Formula; Symmetry; Theory; Atomic volume [Å^3/atom]
HfZrTi2P2; No. 107; DFT-r2SCAN; 16.2